Calculated properties

| formula | space group | case | theory | result |
|---|---|---|---|---|
| CdCa₂AsSb | Cmc2₁, #36 | Al on the Cd site, sublattice concentration 1/6 | DFT-PBEsol | calculated widest gap near the Fermi level 0.528 eV; calculated gap between filled and empty levels 0.000 eV |
| D022 InPd₃ | - | Ir on the In site, sublattice concentration 1/8 | DFT-HSE06 | substitution energy 3.6 eV |
| Cr₂Ti | Fd3̄m, #227 | Be on the Cr site, sublattice concentration 1/16 | DFT-r2SCAN | density of states within about 0.4 eV of the Fermi level 0.772 states/eV per atom |
| Cd₂PbTe₃ | Pmn2₁, #31 | In on the Pb site, sublattice concentration 1/4 | DFT-r2SCAN | lattice constant a 4.611 Å; lattice constant b 15.61 Å; lattice constant c 6.346 Å; mean distance from the doped site to its 4 nearest neighbours 3.047 Å; change in volume per atom -1.029 % |
| TiRuIr2O8 | Imm2 | - | DFT-PBEsol | volume 10 Å³ per atom |
| GaCuV₂(010) slab | P2₁/m, #11 | 4.7 Å thin film | DFT-r2SCAN | surface energy 2.1 J/m² |
| TaNbC2 | I41/amd | (101) surface, 11.9 Å film | DFT-PBEsol | density of states within about 0.2 eV of the Fermi level 0.318 states/eV per atom |
| Cu₅Ni(112̄0) slab | P3̄m1, #164 | 3.8 Å thin film | DFT-r2SCAN | surface energy 2.0 J/m² |
| Pd₆Pt₂Nb(001) slab | C2/m, #12 | 5.9 Å thin film | DFT-HSE06 | work function 5.1 eV |
| ZrCa₆Se₈ | Fm3̄m, #225 | neutral Se vacancy (5-fold site), supercell of 30 atoms | DFT-r2SCAN | largest spin moment on one atom 0.316 μB |
| In2GaPSb2 | P3m1 | (11-20) surface, 4.4 Å film | DFT-HSE06 | ionization potential 5.4 eV |
| TaNbWRu | F-43m | (110) surface, 9.0 Å film | DFT-PBEsol | density of states within about 0.2 eV of the Fermi level 0.744 states/eV per atom |